Computed values

a freestanding ZrO₂ membrane with (001) faces and 6 cation layers, derived from the polar oIII polymorph (Pca2_1) (polar along c, 1×2 in-plane supercell, 2 ion pairs adsorbed (OH⁻ on the positive side, H⁺ on the negative side), 2 substitutional lanthanum on zirconium sites and 1 oxygen vacancy per 53 Å² supercell, dopants in the cation plane nearest the positive polar surface) was studied in LDA on r2SCAN+rVV10 geometries (remark: not checked against measurements), where its solution energy (taking up hexagonal La2O3 and giving off monoclinic ZrO2) equals -0.737 eV per La.
an M-phase (P21/c) HfO₂ (1̄11) film with 6 layers of metal ions and vacuum on both sides (with 2 H2O taken up on each face, doped with 1 La for Hf and 1 interstitial H per 44 Å² cell, dopants in the outermost cation layer) was studied in one-shot HSE06 on r2SCAN+rVV10 orbitals and geometries (remark: not checked against measurements), where its solution energy (taking up hexagonal La2O3 and H2O and giving off monoclinic HfO2) equals -0.592 eV per La.